compound & case & theory & atomic charge of Ni from Bader analysis [e] & summed ligand Bader charge [e] & outward shift of the Ni atom [angstrom] & shortest bond distance from the Ni atom to the surface [angstrom] & number of surface atoms still bonded to the Ni atom \\
\hline
Ni(111) slab with an adatom & added Ni atom (originally bonded to 3 Ni) carrying 2 CH3COO, 1.30 nm² slab cell & r²SCAN+rVV10 & 0.63 & -1.32 & 0.08 & 2.26 & 4 \\